First-principles data

Calculations on an In dangling-bond defect (two In–As back bonds, one In–O) in the interfacial region of Al$_{2}$O$_{3}$ on In-terminated InAs(001) (0.7 Å into the InAs from interface 2, the lower cation-terminated (001) face of InAs against Al2O3, total charge 0, reaction: In• + H2O → In-OH + H) with HISS (remark: one path at one site in one model; the released atom ends up bonded, not free; an end point may not be fully relaxed; the products have a lower arrangement; not checked against measurements) yield an E$_{FS}$ − E(DB⁰) − E(H$_{2}$O, gas) of 1.83 eV.
Calculations on a •As≡Ga3 center near the interface of HfO$_{2}$ on GaAs(110) (1.2 Å into the GaAs from interface 2, the lower (110) face of GaAs against HfO2, total charge 0, reaction: As• + H2O → As-OH + H) with RPBE (remark: one path at one site in one model; the released atom ends up bonded, not free; an end point may not be fully relaxed; the end is hardly a minimum; not checked against measurements) yield an E$_{FS}$ − E(DB⁰) − E(H$_{2}$O, gas) of 2.15 eV.
Calculations on a Ga dangling bond (backed by two Sb and one O) near the interface of Al2O3 on Ga-terminated GaSb(001) (0.2 Å into the GaSb from interface 1, the upper cation-terminated (001) face of GaSb against Al2O3, total charge 0, reaction: Ga• + H2O → Ga-OH + H) with r²SCAN (remark: one path at one site in one model; the released atom ends up bonded, not free; the products have a lower arrangement; not checked against measurements) yield an E$_{FS}$ − E(DB⁰) − E(H$_{2}$O, gas) of -0.36 eV.
Calculations on the •Ge≡Ge3 defect near the GeO$_{2}$/Ge(001) interface (0.9 Å into the Ge from interface 1, total charge 0, reaction: Ge• + H2O → Ge-OH + H) with LC-ωPBE (remark: one path at one site in one model; the bonds that change differ from those named; the released atom ends up bonded, not free; an end point may not be fully relaxed; may include a change elsewhere in the stack; the path dips below its end; not checked against measurements) yield an E$_{FS}$ − E(DB⁰) − E(H$_{2}$O, gas) of 1.23 eV.